Calculated properties

Task: estimate the r²SCAN result for a cobalt-for-magnesium substitution (Co_Mg) in rock salt magnesium monoxide (charge +1).
Answer: interatomic separation r(Co-O) for the 6 O atoms closest to Co 1.99 angstrom and Co–O bond-stretching stiffness for each of the 6 O atoms closest to Co 4.7 eV/Å²

Q: What does PBEsol give for a cobalt-for-gallium substitution (Co_Ga) in rhombohedral IGZO (space group R3m) (ordered model, neutral, 2 unpaired electrons)?
A: The nearest-neighbor Co–O distance is 1.86 angstrom, the k_stretch(Co–O) for the nearest O is 6.5 eV/Å², the distance from Co to each of its 2nd to 4th closest O neighbours is 1.91 angstrom, the Co–O stretching force constant for the 2nd to 4th nearest O atoms is 6.2 eV/Å², the Co–O distance (5th nearest O atom) is 1.94 angstrom and the bond-stretching force constant k between Co and its 5th closest O atom is 5.5 eV/Å².